B2 RuSc by r2SCAN -> ρ 7.44 g/cm^3, formation energy ΔEcp relative to the most competing phases -34 meV per atom, cohesive energy of the solid 5.71 eV per atom, D(EF) 0.77 per eV per atom [measured: density 7.4 g/cm³ (B2)]
LaSrKF6 in Imm2 by r2SCAN -> mean atomic volume 16.8 Å³ per atom
LaPtAgPbSn in P4/nmm by PBEsol -> ΔHf -0.60 eV per atom
Si3Ge/Si with Al–P pairs at +1.4% strain by PBEsol -> barrier layer strain (absolute value) 0.288 %